{"compound": "zinc-blende aluminium arsenide", "space_group": "F-43m", "method": "r2SCAN+rVV10", "net magnetic moment μ [μB/atom]": 0.0}
{"compound": "monoclinic SrB₂S₄", "space_group": "P2₁/c", "method": "r2SCAN meta-GGA", "net magnetic moment μ [μB/atom]": 0.0}
{"compound": "Magnéli phase V₅O₉", "space_group": "P-1", "method": "r2SCAN+U+rVV10", "net magnetic moment μ [μB/atom]": 0.5}
{"compound": "trigonal LaTiSbO₆", "space_group": "P312", "method": "HSEsol", "net magnetic moment μ [μB/atom]": 0.0}
{"compound": "tetragonal Pd₅PtSi", "space_group": "P4/mmm", "method": "r2SCAN meta-GGA", "net magnetic moment μ [μB/atom]": 0.0}
{"compound": "triclinic Ag₈PbCd₁₅Ga₈S₃₂", "space_group": "P1", "method": "r2SCANh", "net magnetic moment μ [μB/atom]": 0.0}
{"compound": "Hg7Cd8PtSe8S8", "space_group": "P1", "method": "r2SCAN+rVV10", "net magnetic moment μ [μB/atom]": 0.0}
{"compound": "trigonal Pb₂CdBr₆", "space_group": "P-31m", "method": "r2SCAN+rVV10", "net magnetic moment μ [μB/atom]": 0.0}
{"compound": "monoclinic CuGaOSe", "space_group": "P2₁/c", "method": "r2SCAN meta-GGA", "net magnetic moment μ [μB/atom]": 0.0}
{"compound": "CaHf2P3", "space_group": "P63/mmc", "method": "r2SCAN meta-GGA", "net magnetic moment μ [μB/atom]": 0.0}
{"compound": "monoclinic diindium pentatelluride (In₂Te₅)", "space_group": "C2/m", "method": "r2SCAN+rVV10", "net magnetic moment μ [μB/atom]": 0.0}
{"compound": "double perovskite Ca₂NiWO₆", "method": "r2SCAN+U+rVV10", "net magnetic moment μ [μB/atom]": 0.0}
{"compound": "cubic Pb₇Bi", "space_group": "Fm-3m", "method": "r2SCAN+rVV10", "net magnetic moment μ [μB/atom]": 0.0}
{"compound": "OsAl31", "space_group": "Pm-3m", "method": "r2SCAN meta-GGA", "net magnetic moment μ [μB/atom]": 0.0}
{"compound": "trigonal AuBi₂", "space_group": "P-3m1", "method": "r2SCAN+D4", "net magnetic moment μ [μB/atom]": 0.0}
{"compound": "rhombohedral La₃BiO₆", "space_group": "R-3", "method": "HSE06 hybrid DFT", "net magnetic moment μ [μB/atom]": 0.0}